Computed values

Ga_Si near the Si3N4/Al0.25Ga0.75N polar-face interfaces, 2.8 Å into the amorphous Si3N4 from interface 2, the N face, (000-1), of Al0.25Ga0.75N against Si3N4, at a site bonded to 4 N | hybrid DFT (HSE06) (remark: one site in one model; one charge is only metastable; not converged with the cell's size; this method missed its lab check) | E(-1/-2) − EV, with EV of Al0.25Ga0.75N: 5.07 eV | distance below the Al0.25Ga0.75N CBM of the Fermi level at which charge states -1 and -2 have equal formation energy: -1.35 eV | -1/-2 trap level above the valence band edge of amorphous Si3N4: 4.47 eV | separation between the amorphous Si3N4 conduction-band edge and the -1/-2 trap level, EC − Et: -0.02 eV
interstitial H near the interface of SiO2 on the polar faces of Al0.25Ga0.75N, 1.5 Å into the amorphous SiO2 from interface 1, the metal face, (0001), of Al0.25Ga0.75N against SiO2, bonded to 1 N at charge +1, bonded to 1 Al at charge -1 | HISS (remark: one site in one model; its depth differs with its charge; the same calculation in HSE06 missed its lab check) | E(+1/-1) − EV, with EV of Al0.25Ga0.75N: 2.98 eV